First-principles data

compound & space group & case & functional & remark & result \\
\hline
Pt-for-Ti substitution in amorphous Ti$_{47}$N$_{33}$O$_{20}$ & - & averaged over sites & r2SCAN & a learned potential made the glass & Bader charge of Pt -0.49 e; volume of the Bader basin of Pt 19.2 Å³; on-site magnetic moment of Pt 0 μB; minimum interatomic distance to Pt 2.05 angstrom \\
hydrogenated amorphous Si network (H$_{12}$Si$_{108}$) in which 10% of the atoms are H & - & reaction Si-H + NH3 → Si-NH2 + H2 of one molecule with one Si-H bond, one 1.51-Å bond chosen because its product lies low, the Si under attack bonded to 1 H and 3 Si, the departing H to 1 Si & PBE0-D3(BJ) on r²SCAN+rVV10 geometries & a learned potential made the glass & calculated band gap E$_{g}$ at Γ of the pristine host (no molecule present) 2.23 eV; calculated Γ-point electronic gap of the cell in the initial state (molecule in place, not yet reacted) 2.22 eV; calculated Γ-point electronic gap of the cell in the reaction's final state 2.23 eV \\
AlSb & F-43m & interstitial Fe, charge +1, 3 unpaired electrons, no free-carrier scattering, 1e20 defects/cm³ & PBEsol (partly with r²SCAN force constants) + T-matrix and Boltzmann transport & the same calculation in r2SCAN missed its lab check on dopants that give free carriers; the defect's scattering is probably a little low; leaves out scattering by the defect's spin or reorientation; sensitive to a small gap between the defect's levels & phonon thermal conductivity at 300 K with mean free paths limited to 20 nm by boundary scattering 3.83 W/(m K); phonon thermal conductivity at 300 K with mean free paths limited to 100 nm by boundary scattering 7.69 W/(m K); phonon thermal conductivity at 300 K with mean free paths limited to 1000 nm by boundary scattering 14.0 W/(m K) \\
(100)-oriented HfF$_{4}$ surface & - & ligand transfer F* + Ga(CH3)3 → CH3* + GaF(CH3)2, which hands CH3 to a top Hf atom (originally bonded to 6 F), surface area of 1.52 nm² per cell & rev-vdW-DF2//r²SCAN+rVV10 & r2SCAN+rVV10 missed its lab check on barriers; a lower path may exist & activation energy from the adsorbed state 0.15 eV; relative energy of the transition state, with the separated reactants as zero -0.61 eV; reverse barrier height referenced to the adsorbed products 0.16 eV \\
a-In-Ga-O (cation ratio In:Ga = 1:5) & - & Ga atom (bonded to 5 O at 1.83 to 2.12 Å), defect-free quenched configuration #3 & r2SCAN & such values missed their lab check; a learned potential made the glass & C_Q(⁷¹Ga) -23.5 MHz; η (EFG) 0.73 \\
Si & - & defect pair of S at a substitutional site and S at a substitutional site, lowest-energy configuration for each charge state & HSE06 & - & (1+/0) thermodynamic transition level above the valence band edge 1.03 eV; pressure coefficient of the energy separation from the VBM up to the (+1/0) level -11 meV/GPa; pressure derivative of the (+1/0) level depth below the conduction-band minimum -7 meV/GPa \\
the gas-phase protolysis YCp3 + CH3OH → Y(CH3O)Cp2 + CpH & - & - & PW6B95-D3(BJ)//ωB97X-D3(BJ) & the same calculation in ωB97M-V missed its lab check on transition metals' reaction enthalpies & 298 K reaction enthalpy 25.4 kJ mol⁻¹ \\
one S atom on free-standing monolayer 1H-WSe2 with one Se vacancy in the upper face & - & where it lands from above & r²SCAN+rVV10 & - & vertical height above the monolayer's mid-plane 1.49 angstrom; Bader charge on S -0.77 e; local moment of S in the PAW sphere 0.00 μB; shortest guest–sheet S–W distance 2.40 angstrom; maximum atomic displacement Δr$_{max}$ within the membrane 0.14 angstrom; M$_{tot}$ (spin) 0.00 μB \\
bare AlN(10-10) & - & O atom (in C12H10Co2O6; bonded to C, and to Al of the surface; O-C 1.28 Å, O-surface Al 1.88 Å; one of 3 alike) of reacted dicobalt hexacarbonyl tert-butylacetylene (rearranged), coverage 0.59 per nm² & HSE06 ΔSCF on r²SCAN+rVV10 geometries & its lab check passed, but had no case like this; other products may be lower & O 1s binding energy (referenced to the vacuum level of the adsorbate-free surface, calibrated to one measured line) 537.01 eV \\
short-circuited Ir(111)/Hf$_{0.5}$Zr$_{0.5}$O$_{2}$(001)/Ir(111) capacitor with a polar Pca2_1 film & - & 8 cation layers thick, ordered alloy, fcc Ir strained to match the film, abrupt interfaces, single domain, polarization relative to cubic fluorite & PBEsol with a finer k-mesh on r²SCAN+rVV10 geometries & the same calculation in HSE06 missed its lab check; the electrode is strained by up to 6.7% & hole injection barrier at the electrode to which the polarization points 1.24 eV \\
amorphous In-Ga-Zn oxide (In:Ga:Zn = 2:1:3) & - & O atom (bonded to 2 In and 2 Zn; 3.13 Å from the defect) at an O vacancy (charge 0; the missing O was bonded to 1 Ga and 3 Zn; nearest metals Ga at 1.6 Å, Zn at 1.7 Å, Zn at 1.9 Å, Zn at 2.4 Å and Zn at 3.4 Å) & HSE06 on r²SCAN geometries & such values missed their lab check; a learned potential made the glass & electric quadrupole coupling constant C_Q of the O-17 nucleus -2.54 MHz \\
wet-chemical oxidation of the Si-C bond of Si(OSiH$_{3}$)(OH)$_{2}$-CH$_{3}$ (low-k organosilicate cluster model) by aqueous HO$_{2}$⁻ & - & 3 additional explicit water molecules, 1 M etchant, stepwise oxidation & LC-ωPBE-D3(BJ)/SMD//B3LYP-D4 & this method missed its lab check & ΔG$_{RC}$ relative to isolated reactants (T = 25 °C) -10.4 kJ mol⁻¹; ΔG of TS1 for Si-O bond formation at 25 °C with respect to the separate reactants 42.2 kJ mol⁻¹; ΔG$_{IM}$ relative to the sum of the isolated reactants (adduct intermediate, T = 25 °C) 16.1 kJ mol⁻¹; ΔG(TS2) relative to separated reactants at 25 °C, C–O forms, Si–C breaks, O–O breaks and H transfers 148.5 kJ mol⁻¹; ΔG of the product complex vs. separated reactants (25 °C) -330.1 kJ mol⁻¹ \\
α-cristobalite SiO$_{2}$(101) surface with 2.4 trimethylsiloxy and 2.4 OH groups per nm² & - & band of the symmetric C-H stretch of CH3 bonded to Si (the higher in wavenumber of 2 such; 2 modes per cell) at the reacting site after the step O-H* + HfCl4 → O-HfCl3* + HCl, in-plane cell area of 1.6 nm² & r²SCAN+rVV10 & not checked against measurements; one of several forms of this termination; the product may have lower forms & IR band intensity per simulation cell (electric field along the surface normal) 3.2 km/mol \\
C & #227 & W at a substitutional site, spin magnetic moments of 1 and 0 μB in charge states -1 and -2, respectively, metastable in charge state -1 & HISS & such barriers missed their lab check, and real ones can be far lower & non-radiative electron-capture barrier by Marcus theory, starting from charge state -1 2.43 eV \\
RuAl & Pm-3m & C-C pair (interstitial C), CsCl type structure, 108-site supercell & r2SCAN & - & C–C distance in the lowest-energy configuration found 5.24 angstrom \\
Pt & Fm-3m & step along [010] on the (100) surface, unreconstructed, one layer high, from the vicinal (301) surface with terraces 5.9 Å wide, for the Pt atom with 6 neighbours within 3.32 Å & PBEsol & - & outward displacement from the bulk position normal to the vicinal surface -0.21 angstrom; mean bond-length relaxation (d − d$_{bulk}$)/d$_{bulk}$ -3.4 %; occupied d-band center relative to the Fermi level -2.46 eV \\